First-principles data

compound, system, method, d_min(Ru_molecule–H_inhibitor) [Å], precursor Ru height relative to the top of the undisturbed layer (highest heavy atom) [Å], net charge of the adsorbed molecule by Bader charge analysis [e]
pristine (100) surface of TiN, "(2,4-dimethylpentadienyl)(ethylcyclopentadienyl)ruthenium adsorbed on a full inhibitor layer of 3-hexyne (bound by hexyne → C6H9* + ½ H2; 2.8 per nm²), in-plane cell area 1.78 nm²", r2SCAN+rVV10, 2.82, 1.6, 0.02